TiSiO4 (F-43m), at 5 GPa
functional: PBE+SOC
remark: doubtful
directionally averaged hole effective mass (harmonic mean): 1.719 m0

FeSb (P6_3/mmc)
functional: GGA-PBEsol
frequency of the lowest Γ-point optical mode (negative values denote imaginary frequencies): 145.9 1/cm

Au
functional: rSCAN
K_0: 156 GPa
experiment: bulk modulus = 169 GPa (298 K)

K2AuF4 (C2/m), started as P2/c
functional: GGA-PBE
remark: doubtful
DOS within ~0.4 eV of E_F: 0.381 states/eV per atom

NbGe2 (I4/mmm), at 3 GPa
functional: GGA-PBE
DOS within ~0.2 eV of E_F: 0.315 states/eV per atom
avg. Fermi velocity v_F: 6.840 10⁵ m/s

Co3PdSi4 (R3), +1.5% uniaxial strain along [0001]
functional: r²SCAN
DOS within ~0.2 eV of E_F: 0.417 states/eV per atom
E_strained − E_unstrained: 2.086 meV atom⁻¹
uniaxial stress (tension positive): 3.810 GPa

Sr3HfTi2O9 (P4/mmm), at 8 GPa
functional: r²SCAN
cell volume per atom: 12.2 A^3/atom

fluorite CdF2, +1.6% biaxial strain in the (111) plane
functional: PBE+D3
E_strained − E_unstrained: 2.163 meV atom⁻¹
average in-plane stress (tensile positive): 1.556 GPa

Ba2ZrTiO6 (Fm-3m), -3.6% uniaxial strain along [001]
functional: SevenNet-0+D3(BJ) (machine-learned potential)
cell volume per atom: 13.7 A^3/atom

half-Heusler NbFeSb, +2.25% shear strain between [001] and [110]
functional: GGA-PBEsol
remark: without LO-TO splitting
ω_max(Γ): 279 1/cm

SnPt2S6 (P-31m), +2% biaxial strain in the (0001) plane
functional: PBE+D3(BJ)
cell volume per atom: 20.4 A^3/atom

Sn3S4Se2, 2D sheet, +1% biaxial strain in its plane
functional: GGA-PBE
remark: doubtful
electron band mass: 0.36 m0